DFT results

oxygen vacancy in amorphous indium–scandium oxide (In:Sc atomic ratio 5:1) (Fermi level at the conduction band minimum, against ½O2) was studied in DD-PBE0 (remark: a learned potential made the glass; not checked against measurements; at some sites another trap is over 1 eV lower), where its SD of E_form over sites (charge state 0) equals 0.68 eV.
Cl on O's site in amorphous Ga-Zn oxide (Ga:Zn = 1:1) (Fermi level at the conduction band minimum, against ½Cl2 and ½O2) was studied in hybrid DFT (HSE06) (remark: a learned potential made the glass; not checked against measurements; some of its traps are shallow in r2SCAN, and may ionise in a larger cell), where its SD of E_form over sites (charge state -1) equals 0.44 eV.